DFT results

With DFT-HSE06, we obtain for LaRuSi3 (No. 107) (r2SCAN structure) a specific Sharvin conductance, (001) plane of 0.518 ×10¹⁵ S/m², a specific Sharvin conductance, (100) plane of 0.388 ×10¹⁵ S/m², a specific Sharvin conductance, (110) plane of 0.368 ×10¹⁵ S/m², a specific Sharvin conductance, (101) plane of 0.414 ×10¹⁵ S/m² and a specific Sharvin conductance, (111) plane of 0.387 ×10¹⁵ S/m².

Calculations on the Σ9(221)[1-10] STGB in CsCl-type RuAl with Si substituted for Ru (1.25 solute atoms per nm²) with DFT-PBEsol (remark: not checked against measurements) yield an E_seg at the most stable site vs. the same site type in bulk RuAl (negative if bound) of -1.51 eV.